Computed values

According to DFT (PBEsol), Sc5InN6 (space group Pmmm, no. 47) has a volume of 11.4 Å³ per atom.
At the DFT (r2SCAN) level, GaZn5 (space group P-3m1, no. 164) shows a formation energy of 0.06 eV per atom.
According to DFT (PBEsol), NiCr (space group Pmma) has a formation energy of 0.01 eV per atom.
At the PET-OMAD-S (machine-learned potential) level, beta′-MoO3 shows a lowest optical phonon at the zone centre (negative if imaginary) of -28.72 cm⁻¹.